DFT results

Within RPBE//rev-vdW-DF2, the decomposition of MoOCl* to MoO* + Cl* over silicon-terminated Mo3Si(110) with preadsorbed oxygen (11.8 atoms/nm²) (slab cell with a surface area of 1.35 nm²) (remark: the layer has a lower arrangement that the search missed; the barrier may be too high, as the path starts above the reactants' lowest state; the surface itself rearranges; the layer rearranges into a higher form than its reference, and a lower one may exist) is found to have an energy of the transition state less that on the clean surface, both relative to the gas of 1.52 eV.

Ti at the Rh(111)/N-terminated wurtzite AlN(000-1) coincidence interface (solute coverage 1 atom per 0.75 nm², 4:3 coincidence cell, 30° rotation, AlN strained -0.1% and -0.1%) was studied in DFT-r2SCAN (remark: this method missed its lab check; an idealized interface, with no sites tried inside the AlN; includes a transfer of charge that parted faces wouldn't have), where its Rice-Wang change in the work of separation per solute atom (negative if embrittling) (solute on the AlN fracture surface) equals -1.79 eV and its change in the work of separation per area (solute on the AlN fracture surface) equals -0.38 J/m².

S at a vacancy trap on the W sublattice of WN (Pm-3m) (S adjacent to 3 W and 3 N, with off-site displacement of host N) was studied in r2SCAN+rVV10 on rescaled r2SCAN geometries (remark: not checked against measurements; the lowest interstitial has a host atom off its site, which may take a high barrier to reach; in the undisturbed crystal it would dissolve less, bind to vacancies more strongly and perhaps move faster), where its binding energy of interstitial S to the vacancy (positive if they attract, without zero-point energy) equals 3.64 eV and its binding energy of interstitial S to the vacancy (positive if they attract, with zero-point energy from r2SCAN) equals 3.65 eV.

The band of the antisymmetric N-H stretch of weakly hydrogen-bonded NH2 bonded to Si (5 modes per cell) at the reacting site before the step Ru(dmbd)(CO)3 → Ru(dmbd)(CO)2* + CO (dmbd = 2,3-dimethylbutadiene) on (0001) face of beta-Si3N4 carrying 6.0 NH2 sites and 6.0 NH sites per nm² (1.5 nm² per periodic cell) was studied in r2SCAN+rVV10 (remark: such values missed their lab check in r2SCAN+rVV10), where its harmonic wavenumber (intensity-weighted mean) equals 3600 cm-1 and its harmonic wavenumber with D in place of H equals 2654 cm-1.